{"compound": "Al₅InGa₂Sb₂As₆", "space_group": "#6", "system": "under uniaxial strain of +1% in the [010] direction", "method": "DFT-PBE", "calculated band gap [eV]": 0.65}
{"compound": "BiSbSe₂Te", "system": "nanosheet", "method": "DFT-PBE", "calculated band gap [eV]": 0.82}
{"compound": "h-ScN", "space_group": "P63/mmc", "measured": "ScN (Fm-3m): band gap = 0.9 eV", "method": "GW (G₀W₀@PBEsol)", "calculated band gap [eV]": 1.70}
{"compound": "monoclinic NiP2", "space_group": "C2/c", "measured": "optical gap = 0.73 eV (300 K, direct)", "method": "HSEsol", "calculated band gap [eV]": 1.02}
{"compound": "V₂O₅", "space_group": "#2", "system": "+2% isotropic strain within the (100) plane", "measured": "V2O5 (phase not stated): optical gap = 2.2 eV (undoped)", "method": "DFT-HSE06", "calculated band gap [eV]": 2.99}
{"compound": "LuBiAl₂O₆", "space_group": "#146", "method": "HSE06@PBE", "calculated band gap [eV]": 4.25}
{"compound": "BiSH", "space_group": "P4/nmm", "method": "DFT-HSE06", "calculated band gap [eV]": 0.90}
{"compound": "Li₂FeCuO₄", "space_group": "#119", "method": "DFT-PBEsol", "calculated band gap [eV]": 0.00}